DFT results

We ran RPBE ΔSCF on r2SCAN+rVV10 geometries on an O atom (bonded to S) of intact adsorbed SOCl2 on (2×2) phase of fcc-site O on Ir(111) at 1/4 ML coverage (coverage 0.98 per nm²) (remark: at best metastable, as a reacted form is lower) and found that its EB(O 1s) (EF = 0, calibrated to one experimental line) is 530.74 eV.
We ran HSE06 ΔSCF on r2SCAN+rVV10 geometries on a surface O atom (bonded to 2 Ti, and to Hf of the adsorbate; 1.3 Å below the adsorbate-free surface's top heavy atom; one of 2 alike) beside intact adsorbed HfBr4 on anatase TiO2(001) hydroxylated to 4.7 terminal OH groups/nm² (coverage 0.78 per nm²) (remark: its lab check passed, but had no case like this; the real surface's full reconstruction is left out) and found that its BE(O 1s) relative to E_vac of the surface prior to adsorption (single-line experimental calibration) is 535.54 eV and its O 1s BE shift from the substrate signal is -0.21 eV.
When an O atom (bonded to C, and to 2 Hf of the surface) of intact adsorbed HCOOH on amorphous HfO2 with 6.7 F atoms/nm² (coverage 0.84 per nm²) is calculated with PBEsol ΔSCF on r2SCAN+rVV10 geometries (remark: its lab check passed, but had no case like this; one small patch, and a learned potential made the glass; the surface is metastable, as it has a lower form; at best metastable, as a reacted form is lower; a bond of the surface opens), the BE(O 1s) relative to E_vac of the surface prior to adsorption (single-line experimental calibration) is 539.08 eV and the O 1s BE shift from the substrate signal is 3.30 eV.
We ran PBEsol ΔSCF on r2SCAN+rVV10 geometries on a surface O atom (bonded to 3 Ti, and to Zn of the adsorbate; 0.1 Å below the adsorbate-free surface's top heavy atom; one of 3 alike) beside the adsorbed product of the step O-H* + ZnEt2 → O-ZnEt* + C2H6 on TiN(111), with a full layer of O in the places of the next N, and H on one O in three (coverage 1.08 per nm²) (remark: its lab check passed, but had no case like this; an idealized termination; the product may have lower forms) and found that its EB(O 1s) (EF = 0, calibrated to one experimental line) is 530.46 eV.